Computed values

formula	case	functional	σ_nn(ε = 18%) [GPa]	σ_nn(ε = 19.5%) [GPa]	σ_nn(ε = 20.25%) [GPa]
Ti solute occupying a host-atom site in the Σ5 (210)/[001] symmetric tilt GB of fcc Cu	0 K tensile test normal to the GB at fixed cross section, one Ti solute per 0.14 nm² of GB, bicrystal model with 30 sites, 3.6 Å smallest width and 12 Å GB spacing, elongation relative to the clean bicrystal, tension positive	r²SCAN	18.2	18.6	18.6